DFT results

Task: estimate the DFT (r2SCAN) result for fcc Ir Σ11 (113)[1$\bar{1}$0] symmetric tilt grain boundary containing Ag solute (on an Ir site at a distance of 2.3 Å from the grain boundary plane, 1 solute atom per 0.86 nm² of boundary) (remark: this method missed its lab check).
Answer: energy change on moving the solute from a substitutional site in bulk Ir to the segregation site -0.02 eV